Computed values

Mo$_3$S$_4$Se$_2$ (Cm, monoclinic) / PET-MAD-S 1.6+D3(BJ) (machine-learned potential) / lowest ω$_{opt}$(Γ) (< 0 if imaginary): 110.5 1/cm